Computed values

Compound & Symmetry & Case & Theory & Remark & Result \\
\hline
Y2Pt6Si & C2/m, No. 12 & - & r2SCAN meta-GGA & - & volume per atom 17.7 A^3/atom \\
Na2TlAs & P2_1/m, No. 11 & (010)-oriented surface, 9.1 Å thick & HSE06 hybrid DFT & - & EA 2.78 eV \\
Y8C2Se3S & C2/m & - & PET-OMAD-S (machine-learned potential) & - & volume per atom 23.8 A^3/atom \\
Ca3MgTi4O12 & Pm, No. 6 & - & DFT (PBEsol) & - & m_h* (harmonic average over directions) 1.607 mₑ \\
Ag2SnS2Te & Cmc2_1, No. 36 & - & GAM & doubtful & average ε_∞ 8.224; static refractive index n(0) averaged over directions 2.868 \\
Au4Al3 & I4/mmm & - & EAM (force field) & doubtful: it relaxed to a cell whose proportions differ from the given one's by over 8% & elastic stiffness coefficient c11 105.3 GPa; elastic stiffness coefficient c12 118.4 GPa; elastic stiffness coefficient c13 95.47 GPa; elastic stiffness coefficient c33 119.2 GPa; elastic stiffness coefficient c44 28.94 GPa \\
NbAu2 & P6/mmm, No. 191 & - & BLYP & doubtful: it includes the strain energy of another functional's geometry & ΔE_f -0.04 eV per atom \\
Be2HgZnTe4 & P3m1, No. 156 & (11-20)-oriented surface, 4.2 Å thick & r2SCAN meta-GGA & - & EA 3.18 eV \\